Calculated properties

MoIr4Cu3Al4 [No. 5], neutral Ir vacancy (next to 5 Al, 4 Cu, 2 Ir and 1 Mo), 36-atom simulation cell | r2SCAN meta-GGA | density of states within about 0.4 eV of the Fermi level 0.474 states/eV per atom
NbMo2CrN4 [No. 156], Ta at the Nb position, 1 in every 4 substituted | HSE06 hybrid DFT | density of states within about 0.4 eV of the Fermi level 0.382 states/eV per atom
Fe12B5Si [No. 71] | r2SCAN meta-GGA | density of states within about 0.4 eV of the Fermi level 0.577 states/eV per atom | spin polarisation near the Fermi level -38.39 % | largest spin moment on one atom 2.688 μB
Nb2MoN3 [No. 187], neutral Mo vacancy, 48-atom simulation cell | TM | density of states within about 0.4 eV of the Fermi level 0.334 states/eV per atom
Cu2VSeS3 [No. 8] | vdW-DF | density of states within about 0.4 eV of the Fermi level 0.578 states/eV per atom
Hf2CuAs4 [No. 115], Zn at the Cu position, 1 in every 4 substituted | SOGGA | density of states within about 0.4 eV of the Fermi level 0.237 states/eV per atom
Ru3Pt [P63/mmc], Mn substituting for Ru, 5.56% Mn | HSE06 hybrid DFT | density of states within about 0.4 eV of the Fermi level 0.751 states/eV per atom | spin polarisation near the Fermi level -5.72 % | net spin moment of the cell 0.961 μB | largest spin moment on one atom 4.042 μB
La2SnGe2 [P4/mbm], Al substituting for Sn, 1 in 6 | r2SCAN meta-GGA | density of states within about 0.4 eV of the Fermi level 0.433 states/eV per atom
Y4AsTe3 [Cmmm], neutral N interstitial, 32-atom cell | HSE06 hybrid DFT | density of states within about 0.4 eV of the Fermi level 0.324 states/eV per atom
T′-La2CuO4, Na at the La position, 1 in every 10 substituted | HSE12 | density of states within about 0.4 eV of the Fermi level 0.257 states/eV per atom
CsCl-type RuAl, Gd at the Ru position, dopant: Gd, 25% | r2SCAN meta-GGA | density of states within about 0.4 eV of the Fermi level 0.490 states/eV per atom | spin polarisation near the Fermi level 2.49 % | net spin moment of the cell 7.517 μB | largest spin moment on one atom 6.905 μB
Ti2MoAl5 [No. 123], neutral Ti antisite on the Al site (next to 8 Al and 4 Mo), 32-atom simulation cell | DFT-LDA | density of states within about 0.4 eV of the Fermi level 0.734 states/eV per atom
Y3PdAuAgIn3 [No. 143] | GAM | density of states within about 0.4 eV of the Fermi level 0.550 states/eV per atom
full-Heusler ScPd2Pb, Bi at the Pb position, dopant: Bi, 12.5% | LAK | density of states within about 0.4 eV of the Fermi level 0.438 states/eV per atom
PtPd3Te8 [No. 12] | rev-vdW-DF2 | density of states within about 0.4 eV of the Fermi level 0.486 states/eV per atom
RuSn3Pb5 [Amm2] | vdW-DF2 | density of states within about 0.4 eV of the Fermi level 0.723 states/eV per atom
ScTi2InC [No. 10], Ta at the Sc position, 1 in every 6 substituted | r²SCAN-L | density of states within about 0.4 eV of the Fermi level 0.702 states/eV per atom
Zr2Nb2C3 [No. 166], neutral Nb antisite on the Zr site, 28-atom simulation cell | optB88-vdW | density of states within about 0.4 eV of the Fermi level 0.529 states/eV per atom
BaSi2 [No. 191], Au at the Si position, dopant: Au, 12.5% | GGA-PBEsol | density of states within about 0.4 eV of the Fermi level 0.427 states/eV per atom
fluorite-type PtAl2, Pd at the Al position, 1 in every 16 substituted | HSE06 hybrid DFT | density of states within about 0.4 eV of the Fermi level 0.342 states/eV per atom
Nb6O [No. 12], neutral O vacancy, 28-atom simulation cell | GGA-PBEsol | density of states within about 0.4 eV of the Fermi level 0.878 states/eV per atom
Sc3AlN2 [P63/mmc], O substituting for N, 1 in 16 | HSE06 hybrid DFT | density of states within about 0.4 eV of the Fermi level 0.260 states/eV per atom
PtNiCuAl3 [No. 156], neutral Pt vacancy, 36-atom simulation cell | r2SCAN meta-GGA | density of states within about 0.4 eV of the Fermi level 0.259 states/eV per atom
L21 MnCo2Sn | WC | density of states within about 0.4 eV of the Fermi level 0.434 states/eV per atom | spin polarisation near the Fermi level 48.39 % | largest spin moment on one atom 3.146 μB [lab value: ordered moment = 3.6 μB (L2_1, for Mn)]
Mg6LaIn2 [No. 123] | r2SCAN meta-GGA | density of states within about 0.4 eV of the Fermi level 0.373 states/eV per atom
MgCu2In [P63/mmc] | HSE06 hybrid DFT | density of states within about 0.4 eV of the Fermi level 0.250 states/eV per atom
MgSc2In [No. 47], neutral Mg self-interstitial, 32-atom simulation cell | GGA-PBEsol | density of states within about 0.4 eV of the Fermi level 0.896 states/eV per atom
MgLaAu4Zn2 [No. 166] | HSE06 hybrid DFT | density of states within about 0.4 eV of the Fermi level 0.367 states/eV per atom
ordered W0.625Mo0.375 [No. 123], neutral Mo vacancy (site 2 of 2), 32-atom simulation cell | r²SCAN+rVV10 | density of states within about 0.4 eV of the Fermi level 0.541 states/eV per atom
Ca3Mg4La [No. 123], neutral Mg vacancy (next to 4 Ca and 4 La), 32-atom simulation cell | HSE06 hybrid DFT | density of states within about 0.4 eV of the Fermi level 0.787 states/eV per atom
LaIrAl2 [R3m] | rev-vdW-DF2 | density of states within about 0.4 eV of the Fermi level 0.686 states/eV per atom
Ca8As5Se [I-4], neutral As interstitial, 28-atom cell | HSE06 hybrid DFT | density of states within about 0.4 eV of the Fermi level 0.175 states/eV per atom